DFT results

half-Heusler NiScSb, point defect Ag<sub>Ni</sub>, 25% Ag by DFT-r2SCAN -> lattice parameter a 6.192 angstrom, average nearest-neighbor distance at the 8-coordinate dopant site 2.771 angstrom, relative change in volume per atom 5.426 %
Ta2O5 (Pmmn), (010) surface, 19.5 Å film by DFT-PBE (remark: doubtful: it includes the strain energy of another functional's geometry) -> E<sub>surf</sub> 0.5 J m⁻²
InGa3N4 (Amm2), Pb substituting for Ga (site 1 of 2), under -0.5% of biaxial strain in the (010) plane ({110} on the underlying cubic axes), 16.7% Pb by DFT-PBE -> calculated gap between the highest occupied and lowest unoccupied levels 0.000 eV
P-AuBr, nanosheet, 3 layers by PBEsol+D3(BJ) -> electron affinity 3.7 eV
ScTaRu2Si2 (Pmn21) by DFT-r2SCAN -> volume per atom 15 Å³/atom
Au, (111)-oriented film, about 12 Å thick, with Al for the outermost Au by DFT-PBEsol -> mean NN distance 2.773 angstrom, minimum distance d<sub>min</sub> from a substitution site to any atom in the rest of the slab 2.741 angstrom
CuPt-ordered GaP<sub>0.5</sub>As<sub>0.5</sub>, (11-20) facet, 7.8 Å film by PW91 (remark: doubtful: it includes the strain energy of another functional's geometry) -> E<sub>surf</sub> 0.7 J m⁻²
HfSnSe2S2 (Cm) by vdW-DF-cx (remark: doubtful) -> electron effective mass 0.44 m_0
Ti3CN2 (P-3m1) by DFT (LDA) -> electronic density of states near the Fermi level (within about 0.4 eV) 0.374 states/eV per atom
GaInO<sub>3</sub> (R3c, No. 161), neutral point defect In<sub>Ga</sub>, 40-atom cell, from the pure elements by DFT (LDA) (remark: doubtful: it includes the strain energy of another functional's geometry) -> E<sub>form</sub> 0.5 eV
WMo3 (P4/mmm) by DFT-r2SCAN -> electronic density of states near the Fermi level (within about 0.4 eV) 0.545 states/eV per atom
MgPb<sub>2</sub>SeTe<sub>2</sub> (I4mm, No. 107), (110) facet, 6.3 Å film by DFT-PBE -> electron affinity 3.9 eV
MgZnHF3 (Cmcm), (110) surface, 4.5 Å film by DFT-PBEsol -> electron affinity 2.1 eV
WC-type TaC, point defect S<sub>C</sub>, 1 in 18 by MACE-MPA-0 (machine-learned potential) -> energy of substitution -1.0 eV
VInC<sub>2</sub> (R3m, No. 160) by DFT-PBEsol -> c<sub>13</sub> 90.98 GPa, c<sub>33</sub> 248.1 GPa, c<sub>44</sub> 33.65 GPa
CrO<sub>3</sub> (Ama2, No. 40), neutral point defect V<sub>O</sub> (site 1 of 3), 32-atom cell, O-rich by DFT (LDA) (remark: doubtful: it includes the strain energy of another functional's geometry) -> E<sub>form</sub> 1.6 eV